Computed values

A neutral Si-on-Ge antisite in GeSi3 (R3m) (28-atom cell) was studied in DFT-PBE, where its avg. 1NN radial relaxation around the defect (+ outward, − inward) equals -0.044 Å and its maximum change in position of a host atom equals 0.044 Å.
Within DFT-PBEsol, neutral S on the Se site in ordered ZnTe₀.₅Se₀.₂₅S₀.₂₅ (P4̄2m) (32-atom cell) is found to have an avg. 1NN radial relaxation around the defect (+ outward, − inward) of -0.096 Å and a maximum change in position of a host atom of 0.096 Å.
Within DFT-PBEsol, a neutral missing O atom (next to 2 Sn) in Ba₂ZrSnO₆ (P4/mmm) (30-atom cell) is found to have an avg. 1NN radial relaxation around the defect (+ outward, − inward) of -0.091 Å and a maximum change in position of a host atom of 0.205 Å.
A neutral Sr vacancy in SrPtSi (P213) (24-atom cell) was studied in DFT-PBE, where its avg. 1NN radial relaxation around the defect (+ outward, − inward) equals -0.020 Å and its maximum change in position of a host atom equals 0.140 Å.
Within DFT-PBE, neutral Hg on the Mg site (site 1 of 2) in ordered Mg₀.₇₅Hg₀.₂₅O (Cmmm) (32-atom cell) is found to have an avg. 1NN radial relaxation around the defect (+ outward, − inward) of 0.185 Å and a maximum change in position of a host atom of 0.199 Å.
A neutral missing In atom (site 3 of 4) in ordered In₀.₈Al₀.₂As₀.₄Sb₀.₆ (Cm) (30-atom cell) was studied in DFT-PBEsol, where its avg. 1NN radial relaxation around the defect (+ outward, − inward) equals -0.556 Å and its maximum change in position of a host atom equals 0.612 Å.
A neutral missing O atom (next to 2 Ta) in ordered KTa₀.₅Nb₀.₅O₃ (P4/mmm) (30-atom cell) was studied in DFT-PBEsol, where its avg. 1NN radial relaxation around the defect (+ outward, − inward) equals 0.137 Å and its maximum change in position of a host atom equals 0.138 Å.
Within DFT (LDA), a neutral F vacancy in Li3FeF6 (P-31m) (30-atom cell) is found to have an avg. 1NN radial relaxation around the defect (+ outward, − inward) of 0.198 Å and a maximum change in position of a host atom of 0.349 Å.
Within DFT-PBEsol, a neutral missing B atom in YNi₂B₂C (I4/mmm) (30-atom cell) is found to have an avg. 1NN radial relaxation around the defect (+ outward, − inward) of -0.232 Å and a maximum change in position of a host atom of 0.232 Å.
Within DFT-PBE, a neutral missing N atom (next to 3 In and 3 Y) in YSc₂InN₄ (R3m) (32-atom cell) is found to have an avg. 1NN radial relaxation around the defect (+ outward, − inward) of 0.032 Å and a maximum change in position of a host atom of 0.057 Å.
Neutral As on the P site (next to 2 Al and 2 In) in In₅AlP₂As₄ (Pm) (24-atom cell) was studied in DFT-PBE, where its avg. 1NN radial relaxation around the defect (+ outward, − inward) equals 0.058 Å and its maximum change in position of a host atom equals 0.065 Å.
Within DFT-PBEsol, a neutral Fe vacancy in YHfFe4 (F-43m) (24-atom cell) is found to have an avg. 1NN radial relaxation around the defect (+ outward, − inward) of 0.045 Å and a maximum change in position of a host atom of 0.133 Å.